Simulation summary

formula; space group; case; functional; remark; result
Ge(001)-(2×1):H surface, apart from the reacting sites; -; reaction SiH3CH3(g) → SiH3* + CH3* (dissociative adsorption) at the two atoms of one dimer (bare Ge and bare Ge), periodic surface cell, 2.56 nm²; HSE06-D3(BJ)//r²SCAN+rVV10; r2SCAN+rVV10 missed its lab check on barriers; "activation energy from the adsorbed state 1.55 eV; E_TS relative to separated reactants 0.94 eV; reverse activation barrier E_a(rev) 2.65 eV; overall activation energy, largest rise from any state to a later one 1.55 eV"
rutile-structured TiO2 with 2 aluminum substituted for titanium and 1 missing oxygen atom per 16 formula units; -; most energetically favorable configuration examined, (101) film epitaxially constrained to the RuO2 lattice, symmetry P1, ideal rutile parent-cell axes; r²SCAN+rVV10; "not checked against measurements; the rutile cell can't hold a distortion that may lower it; for one orientation of the dopants; undoped rutile TiO2 comes out much too soft; includes local shifts around the defects"; "mean Ti polar displacement ⟨u_a⟩ 0.034 angstrom; avg. Ti polar shift ∥ b 0.032 angstrom; average c-axis polar displacement of titanium atoms 0.001 angstrom"
low-density a-InGaZnO4 model with ρ = 5.53 g·cm⁻³; -; "metal with a share of the trapped electrons at interstitial H (charge -1; with two electrons trapped on metals)"; HSE06 on r²SCAN geometries; "such values missed their lab check, which had only other elements; a learned potential made the glass; some sites may ionize in a larger cell; some sites aren't minima in HSE06; most sites include a lasting rearrangement of the glass; most sites are probably less stable than at charge +1"; ¹¹⁵In NMR quadrupolar coupling magnitude abs(C_Q), averaged over the 5 sites with 5 In–O bonds each 213 MHz
Re at the Mo(110)/TaN(0001) coincidence interface with Ta-terminated WC-type TaN; -; 1 solute per 1.05 nm², 15:14 surface unit cell match, twist angle 0.4°, TaN strain 1.4% and -0.7%; DFT (PBEsol); "the same calculation in r2SCAN missed its lab check; an idealized interface, with no sites tried inside the TaN"; Rice-Wang strengthening energy per solute atom (positive = strengthening, negative = embrittling), solute remaining on the Mo surface 0.27 eV
H-terminated Si0.5Ge0.5(100)-(2×1) (one H per dimer atom); -; reaction Si-H* + BuSH → Si-SBu* + H2 (BuSH = butanethiol), in-plane cell area 1.22 nm², pressure of the gas 10 Pa; transition-state theory on optB88-vdW//r²SCAN+rVV10; "not checked against measurements; one random arrangement of the alloy"; log10 k_des (k_des in s⁻¹) for the gaseous product at 250 °C 12.2
AlH2(CH3) on the mixed aluminum/scandium-terminated Al3Sc (111) surface; -; -; RPBE//rev-vdW-DF2; "the same calculation in rev-vdW-DF2 missed its lab check; some starts fell apart, so it may be short-lived"; "E_ad (negative = bound) -1.42 eV; formation energy relative to Al(s), CH4(g) and H2(g) 0.13 eV"
amorphous In-Ga-Zn oxide (In:Ga:Zn = 1:4:1); -; "O atom (bonded to 4 Ga; 2.88 Å from the defect) at an O vacancy holding one H (charge -1; as H on metal; the missing O was bonded to 3 Ga; nearest metals Ga at 1.8 Å, Ga at 2.2 Å, Ga at 2.4 Å, Ga at 2.8 Å and Zn at 3.2 Å)"; LAK on r²SCAN geometries; "such values missed their lab check; a learned potential made the glass; it may ionize in a larger cell; metals trap two of the electrons, and in HSE06 such forms are almost never as stable as charge +1"; ¹⁷O quadrupolar coupling constant C_Q 2.55 MHz
pseudomorphic Re/Fe(100); -; -; DFT (PBEsol); the same calculation in r2SCAN+rVV10 missed its lab check on wetting; "ΔE_f (ML 1) per atom vs. unstrained bulk metal, negative for wetting 0.44 eV; energy per atom to add ML 2, referenced to strain-free bulk metal 0.22 eV; energy per atom to add ML 3, referenced to strain-free bulk metal 0.06 eV; first-monolayer wetting energy per unit area relative to the bulk metal (negative = wetting) 0.92 J/m2; cohesive energy per atom of the first monolayer on the substrate, including film–substrate bonding, vs. free atoms (positive = bound) 8.34 eV; ΔE_bury per atom (first ML beneath one substrate layer) -0.27 eV"
4H-SiC(11-20) with H on all other sites; -; reaction H(g) + Cl* → HCl(g) (abstraction by a radical) at a surface Si atom, co-adsorbed H on an adjacent C, slab supercell with 1.07 nm² surface area per side; rev-vdW-DF2//r²SCAN+rVV10; not checked against measurements; "precursor-state adsorption energy before reaction (negative = bound) -0.08 eV; reaction energy ΔE, separated reactants → separated products 0.08 eV; ΔE_rxn from the separated reactants to the adsorbed products, prior to desorption -0.08 eV; desorption energy of the gas-phase product 0.16 eV"
PdTeI; P42/mmc; r2SCAN structure; LAK + Boltzmann transport with a constant mean free path; "not checked against measurements; without dispersion, so weakly bound layers or chains may lie too far apart"; "orbital magnetoresistance with the field perpendicular to the current (three-axis average, field × mean free path = 100 T nm) 1.1 %; orbital magnetoresistance with the field perpendicular to the current (three-axis average, field × mean free path = 1000 T nm) 42 %; longitudinal orbital MR ratio [ρ(B) − ρ(0)]/ρ(0) at Bℓ = 100 T nm, three-axis mean 0.78 %; longitudinal orbital MR ratio [ρ(B) − ρ(0)]/ρ(0) at Bℓ = 1000 T nm, three-axis mean 15 %"
organosilicate glass (SiCOH) with CH3/Si = 2/3 (Si27C18O45H54 model); -; one CH4 molecule, single-cell bottleneck, center-to-nearest-atom distance 1.98 Å in the pristine glass, closest gas–glass approach 2.02 Å between H and H; r²SCAN on r²SCAN+rVV10 geometries; "not checked against measurements; the glass is a bond-switching model; one of the path's saddles is unconfirmed, so the barrier may be too low"; "activation energy for permeation, from the gas phase to the top of the easiest path through the glass 0.22 eV; E_TS − E_min for diffusion (TS: highest point of the easiest path through the glass, min: lowest-energy site) 0.31 eV"
Ru(0001), with a quarter layer of O in hcp hollows (2×2) versus amorphous SiO2 with 4.1 OH per nm²; -; initial uptake of bis(cyclopentadienyl)ruthenium with no inhibitor, precursor at 10 Pa; transition-state theory on r²SCAN+rVV10 (no better than guessing on published processes); "this method missed its lab check on sticking probabilities; first steps on ideal surfaces, not a film's selectivity; one patch of a glass that a learned potential made; the slab has a lower form; this approach missed its lab check on selectivity; uptake on O-covered Ru may be too high"; "log10 of the uptake rate on O-covered Ru over that on SiO2 (150 °C) 18.2; log10 of the uptake rate on O-covered Ru over that on SiO2 (250 °C) 14.6; log10 of the uptake rate on O-covered Ru over that on SiO2 (350 °C) 12.2"
reaction of adsorbed N2H4 with adsorbed F to give adsorbed NH2NH and adsorbed HF on Mo(110) pre-covered with 10.7 F atoms per nm²; -; cell cross-section 1.12 nm^2; harmonic transition-state theory on r²SCAN+rVV10//rev-vdW-DF2; "the same calculation in rev-vdW-DF2 missed its lab check on clean surfaces' barriers; an adsorbed state may be short-lived; the layer has a lower arrangement that the search missed; the layer rearranges into a higher form than its reference, and a lower one may exist"; log10 of the backward rate constant in site⁻¹ s⁻¹ at 300 °C and unit coverages 6.4
cluster of 6 Cu atoms on adsorbate-free Si(100) in the p(2×2) buckled-dimer reconstruction; -; lowest-energy structure found, unreacted with the surface; r²SCAN+rVV10; "this method missed its lab check; an atom lies within the surface; rests on an intact structure that is metastable against reacting with the surface"; energy required to detach a single atom from the cluster onto the bare surface as an isolated adatom 0.45 eV
non-crystalline SiO2 with 4.1 surface OH groups per square nanometer; -; reaction O-H* + IMe → O* and (IMe·H)* (IMe = 1,3-dimethylimidazol-2-ylidene), in-plane cell area 1.45 nm², pressure of the gas 10 Pa; transition-state theory on HSE06-D3(BJ)//r²SCAN+rVV10; "r2SCAN+rVV10 missed its lab check on sticking probabilities; no saddle was found; one patch of a glass that a learned potential made; the reference surface relaxed to a lower form; the slab has a lower form"; base-10 logarithm of the per-site forward rate in s⁻¹ at 250 °C, assuming no reverse reaction 4.4
amorphous phase of In-Ga-Zn-O with 5:1:3 cation stoichiometry; -; "Zn atom (bonded to 4 O; 3.22 Å from the defect) at an O vacancy (charge +2; the missing O was bonded to 2 In and 1 Zn; nearest metals Zn at 2.2 Å, In at 2.3 Å, In at 2.7 Å, Zn at 3.2 Å and In at 3.3 Å)"; DFT (r2SCAN); "such values missed their lab check; a learned potential made the glass"; "nuclear quadrupole coupling constant C_Q of ⁶⁷Zn -17.5 MHz; EFG asymmetry parameter η 0.65"
gas-phase dissociative electron attachment e⁻ + NEtMe2 → NMe2 + C2H5⁻; -; parent molecule: ethyldimethylamine; r²SCAN-D4//ωB97X-D3(BJ); not checked against measurements; thermodynamic threshold energy at 0 K 3.29 eV
clean Ru(0001); -; "reaction Ru(EtCp)2 → C14H17Ru* + H* (by C-H scission; Ru(EtCp)2 = bis(ethylcyclopentadienyl)ruthenium) at a full inhibitor layer of 3-hexyne (bound by hexyne → C6H9* + ½ H2; 3.2 per nm²), simulation cell cross-section 1.57 nm²"; rev-vdW-DF2//r²SCAN+rVV10; not checked against measurements; ΔE_r for forming the adsorbed products from the non-interacting reactants 1.02 eV
gas-phase reaction Al(N(CH3)2)2(Me-amd) → Al(CH3NC(CH2)NCH3)(N(CH3)2) + HN(CH3)2; -; Me-amd: N,N'-dimethylacetamidinate; r²SCAN+rVV10//PBE0-D3(BJ); not checked against measurements; ΔH_298K of reaction 229.4 kJ mol⁻¹
rearranged OH-bearing amorphous Ta2O5 surface at an adsorbed HF coverage of 3.1 nm⁻²; -; removal of one surface atom as H2O(g), 1.27 nm^2 surface supercell; r²SCAN+rVV10; "not checked against measurements; an upper bound; one patch of a glass that a learned potential made"; E_removal (easiest site found, any ligands from the surface) 1.05 eV
Sn(NH2)⁺ formation from gas-phase SnCl(NH2) (e⁻ + SnCl(NH2) → Sn(NH2)⁺ + Cl + 2e⁻); -; -; B2GP-PLYP-D3(BJ)//ωB97X-D3(BJ); not checked against measurements; thermodynamic threshold energy at 0 K 10.64 eV
InAs; -; P-for-In substitution (P_In); r²SCAN+rVV10 with HSE06 band edges; "a further charge may be stable; this method missed its lab check"; "highest stable defect charge state 2 e; minimum stable charge state 1 e"
Σ3 (33-1)/(1 1 13)[1-10] asymmetric tilt grain boundary in fcc Ir; -; -; DFT (r2SCAN); "not checked against measurements; the cut leaves faces that lie above the crystal's plain ones"; work of separation per unit area 5.14 J/m2
the gas-phase dissociation H3PO4 → PO(OH)2 + OH; -; parent molecule: phosphoric acid; r²SCAN-D4//ωB97X-D3(BJ); not checked against measurements; 0 K bond dissociation energy 4.88 eV